First-principles data

Within DFT-PBEsol, LaAu intermetallic in Pm-3m, no. 221 is found to have a B0 of 76 GPa.
Within PET-OMat-S (machine-learned potential), HfPtIn5 intermetallic in P4/mmm, no. 123 is found to have a B0 of 76 GPa.
AsNO in Cc (on the lattice of PNO) was studied in DFT-HSE06, where its B0 equals 73 GPa.
the cobalt palladium silicide Co3Pd2Si5 in P4/mmm, no. 123 was studied in DFT-r2SCAN (remark: doubtful: the cells may be in different spin or electronic states, so their differences needn't come from the stated change), where its B0 equals 203 GPa.
Within PET-OMat-S (machine-learned potential), the niobium vanadium boride NbVB2 in P-1, no. 2 is found to have a B0 of 256 GPa.
Within DFT-PBEsol, CaCoNi3O8 in R-3m is found to have a B0 of 102 GPa.
Fe3Al2Ga in P-3m1 was studied in DFT (LDA), where its B0 equals 208 GPa.
Within DFT-HSE06, SrRuCuZn intermetallic in R3m, no. 160 is found to have a B0 of 63 GPa.
Within PET-OMAD-S (machine-learned potential), the iridium rhodium selenide Ir2RhSe8 in P-1, no. 2 is found to have a B0 of 83 GPa.
Within DFT-HSE06, the titanium selenide Ti2Se in P6_3/mmc, no. 194 is found to have a B0 of 128 GPa.
Within PET-MAD-S 1.6 (machine-learned potential), In2Al3AsBi4 in R3m, no. 160 (using the In2Al3AsSb4 cell parameters) is found to have a B0 of 60 GPa.
tin diselenide (SnSe2) in Pbca, no. 61 was studied in DFT-PBEsol, where its B0 equals 30 GPa.
VRe2 intermetallic in Fd-3m, no. 227 (using the VMn2 cell parameters) was studied in MACE-MPA-0 (machine-learned potential), where its B0 equals 932 GPa.
Within MACE-MPA-0 (machine-learned potential), the lead cadmium tin sulfide Pb3CdSnS5 in R3m, no. 160 is found to have a B0 of 54 GPa.
Within MACE-MPA-0 (machine-learned potential), Co2Cu4AgMg intermetallic in Pmm2, no. 25 is found to have a B0 of 113 GPa.
the potassium zirconium tantalum oxide K2ZrTaO6 in Fm-3m, no. 225 was studied in SevenNet-l3i5 (machine-learned potential), where its B0 equals 158 GPa.